Calculated properties

Q: What does PBEsol give for the (100) surface of CoPdSi2 (P21) (13.8 Å film)?
A: The mean nearest-neighbour (NN) spacing is 2.363 angstrom, the distance between the top and bottom atomic planes of the slab is 12.23 angstrom and the minimum nearest-neighbour distance is 2.284 angstrom.

Task: estimate the PBE+D3(BJ) result for an ultrathin sheet of Hf$_3$TaS$_3$Se$_5$ (Pm) (1 layer).
Answer: mean nearest-neighbour (NN) spacing 2.564 angstrom, geometric thickness (center to center of the outermost atoms) 3.319 angstrom, lattice constant a 3.608 angstrom and b-axis length 12.51 angstrom

Q: What does PBE give for a (111) slab of Ni (about 12 Å thick, with Pd for the outermost Ni)?
A: The mean nearest-neighbour (NN) spacing is 2.477 angstrom, the geometric thickness (center to center of the outermost atoms) is 10.56 angstrom and the substituent–host NN distance in the slab is 2.671 angstrom.

Q: What does PBE+D3(BJ) give for an ultrathin sheet of 2H-TaS$_2$ (3 layers)?
A: The mean nearest-neighbour (NN) spacing is 2.468 angstrom, the geometric thickness (center to center of the outermost atoms) is 15.19 angstrom and the average interlayer spacing is 6.022 angstrom.

Q: What does PBE give for the (001) surface of Co (Fd-3m) (4.3 Å film)?
A: The mean nearest-neighbour (NN) spacing is 2.288 angstrom, the distance between the top and bottom atomic planes of the slab is 3.232 angstrom and the minimum nearest-neighbour distance is 2.205 angstrom.

Task: estimate the rev-vdW-DF2 result for an ultrathin sheet of B$_2$CTe (P3m1) (3 layers) (remark: doubtful: differences from other cells or methods may come from unequal k-meshes, smearings or other settings).
Answer: mean nearest-neighbour (NN) spacing 1.805 angstrom, geometric thickness (center to center of the outermost atoms) 15.62 angstrom and average interlayer spacing 6.247 angstrom

Task: estimate the LDA result for the (100) surface of ZrTiO4 (P21) (9.7 Å film).
Answer: mean nearest-neighbour (NN) spacing 1.931 angstrom, distance between the top and bottom atomic planes of the slab 8.996 angstrom and minimum nearest-neighbour distance 1.774 angstrom

Task: estimate the PBEsol result for the (11-20) surface of SiC2 (P-3m1) (4.4 Å film).
Answer: mean nearest-neighbour (NN) spacing 1.570 angstrom, distance between the top and bottom atomic planes of the slab 3.097 angstrom and minimum nearest-neighbour distance 1.412 angstrom

Task: estimate the PBE result for a (111) slab of In (about 8 Å thick, with Ti for the outermost In).
Answer: mean nearest-neighbour (NN) spacing 2.984 angstrom, geometric thickness (center to center of the outermost atoms) 5.615 angstrom and substituent–host NN distance in the slab 2.769 angstrom

Task: estimate the PBE result for the (11-20) face of SnGe$_4$STe$_4$ (R3m) (4.2 Å film).
Answer: mean nearest-neighbour (NN) spacing 2.713 angstrom, distance between the top and bottom atomic planes of the slab 2.283 angstrom and minimum nearest-neighbour distance 2.445 angstrom

Task: estimate the PBE result for the (010) face of cerussite (PbCO$_3$) (Pnma) (10.5 Å film).
Answer: mean nearest-neighbour (NN) spacing 1.542 angstrom, distance between the top and bottom atomic planes of the slab 9.950 angstrom and minimum nearest-neighbour distance 1.257 angstrom

Task: estimate the r2SCAN result for the (11-20) face of ordered Sc$_{0.75}$Al$_{0.25}$N (R-3m) (6.2 Å film).
Answer: mean nearest-neighbour (NN) spacing 2.000 angstrom, distance between the top and bottom atomic planes of the slab 4.635 angstrom and minimum nearest-neighbour distance 1.874 angstrom